Compound, Space group, Theory, Minimum optical phonon frequency ω_min at the Γ point (imaginary modes negative) [cm-1]
In5N2P2As, R3m, PET-OMat-S (machine-learned potential), 32.64
Au3GeBi2, I4/mmm, r²SCAN, -35.20
CuCo2Al3, P4/mmm, r²SCAN, 141.0
AgZnVO4, I-4, HSE06, 60.84